Simulation summary

RPBE + transition-state theory with r2SCAN vibrations run on MoSi2 (I4/mmm), Mo on Si's site paired with one Si vacancy (remark: the same calculation in r2SCAN missed its lab check on diffusion in compounds; a lower path may exist; uses lower magnetic states in which it wasn't relaxed) finished: log10 D_d ∥ c (defect diffusivity in cm²/s, T = 300 °C) = -27.1
RPBE + transition-state theory with r2SCAN vibrations run on Al3Hf (I4/mmm), interstitial Hf, D022 structure (remark: the same calculation in r2SCAN missed its lab check on diffusion in compounds; its lowest form is Hf on Al's site plus Al interstitial; a lower path may exist) finished: log10 of the defect diffusivity in the basal plane in cm²/s at 300 °C = -15.2